Simulation summary

| compound | symmetry | case | method | remark | result |
|---|---|---|---|---|---|
| lead diselenide(110) | Pa-3 | film thickness 10.1 Å | HSE12 | - | calculated electronic band gap 1.75 eV |
| Ge7Si | Pm | germanium-site phosphorus (site 7 of 7), 1 of 28 replaced | SG4 | - | calculated HOMO-LUMO energy gap ΔEHL 0.000 eV |
| Y2Ni4AlSi3 | C222 | Bi substituting for Si (4-fold site), 1 in 9 | hybrid DFT (HSE06) | - | substitution energy E_sub 1.55 eV |
| CdGa2SiO6 | P-3m1 | neutral antisite cadmium on the gallium sublattice, 40-atom supercell | BLYP+D3 | - | calculated largest Eg near the Fermi energy 0.960 eV; calculated HOMO-LUMO energy gap ΔEHL 0.000 eV |
| CdGaAsS(11-20) | R3m | film thickness 16.2 Å | hybrid DFT (HSE06) | - | mean nearest-neighbour (NN) spacing 2.406 Å; height difference between the highest and lowest nuclei in the film 14.65 Å; shortest interatomic contact 2.259 Å |
| IrCoPtAl | P4mm | (110) surface, 3.9 Å film | DFT (r2SCAN) | doubtful | electron spin polarization in an energy window around EF -33.92 % |
| Mg3PdAl3Ge2(10-10) | P-62m | film thickness 11.7 Å | r²SCAN+rVV10 | doubtful: it includes the strain energy of another functional's geometry | surface formation energy 1.08 J m-2 |
| MgNi2In | P4/mmm | magnesium-site copper, 1 of 8 replaced | hybrid DFT (HSE06) | - | substitution energy E_sub 0.80 eV |
| Ga7AlAs7Sb | R3m | neutral Sb-on-Ga antisite (site 3 of 7), 48-atom cell | DFT (LDA) | doubtful | net spin magnetisation per cell 0.231 μB; maximum local spin moment 0.050 μB |
| Sr2Pt2Pd2P3(100) | I-4m2 | film thickness 6.3 Å | DFT (PBEsol) | - | calculated electronic band gap 0.00 eV |
| CdZnS2(100) | P-4m2 | film thickness 5.9 Å | DFT (r2SCAN) | - | E_vac − E_CBM 3.73 eV |
| Cr4SnS8(001) | F-43m | film thickness 5.0 Å | DFT (PBEsol) | - | DOS within ~0.2 eV of EF 0.556 states/eV per atom; electron spin polarization in an energy window around EF 82.39 %; maximum local spin moment 2.605 μB |
| cobalt monocarbide | Fm-3m | - | WC | - | DOS within ~0.4 eV of EF 0.822 states/eV per atom |
| sulfuric anhydride | P21/c | sulfur-site tin, 1 of 8 replaced | r²SCAN+D3(BJ) | - | net spin magnetisation per cell 2 μB; maximum local spin moment 0.850 μB |
| SnGe2Si5 | P-42m | - | HSEsol | - | calculated electronic band gap 0.63 eV |
| TiTaNbMo6 | Fmm2 | niobium-site zirconium, 1 of 4 replaced | r²SCAN+SOC | doubtful: it includes the strain energy of another functional's geometry | substitution energy E_sub 0.68 eV |